{"formula": "Fe2Pd3Si", "sg": "P4/mmm", "xc": "r²SCAN", "rigidity modulus [GPa]": 53, "modulus of elasticity [GPa]": 145}
{"formula": "AsBaCo2P", "sg": "I4mm", "xc": "r²SCAN", "rigidity modulus [GPa]": 47, "modulus of elasticity [GPa]": 118}
{"formula": "B2Be3Si", "sg": "Ia-3", "xc": "r²SCAN", "rigidity modulus [GPa]": 196, "modulus of elasticity [GPa]": 421}
{"formula": "CuFrSeTe3", "sg": "P2_12_12_1", "xc": "r2SCAN+rVV10", "rigidity modulus [GPa]": 9.3, "modulus of elasticity [GPa]": 23.7}
{"formula": "Mg19N10S2Si", "sg": "P6_3/mmc", "xc": "r²SCAN", "rigidity modulus [GPa]": 61, "modulus of elasticity [GPa]": 151}
{"formula": "FKMnMoO4", "sg": "C2/c", "xc": "r²SCAN", "rigidity modulus [GPa]": 28, "modulus of elasticity [GPa]": 70}
{"formula": "sodium hexafluoroantimonate(V) (NaSbF6)", "sg": "Fm-3m", "xc": "r²SCAN", "rigidity modulus [GPa]": 11, "modulus of elasticity [GPa]": 28}
{"formula": "Ca3Cu8O11", "sg": "Ama2", "xc": "r2SCAN+U+rVV10", "rigidity modulus [GPa]": 56, "modulus of elasticity [GPa]": 148}
{"formula": "Fe3LiNi3P3Si", "sg": "Amm2", "xc": "r²SCAN", "rigidity modulus [GPa]": 77, "modulus of elasticity [GPa]": 196}
{"formula": "Na2Mn3SiO6", "sg": "P31m", "xc": "r2SCAN+U", "rigidity modulus [GPa]": 30, "modulus of elasticity [GPa]": 81}
{"formula": "Bi6IrO12", "sg": "R-3", "xc": "r²SCAN", "rigidity modulus [GPa]": 50, "modulus of elasticity [GPa]": 134}
{"formula": "V2CoRuGeAs", "sg": "P21/m", "xc": "r²SCAN", "rigidity modulus [GPa]": 88, "modulus of elasticity [GPa]": 226}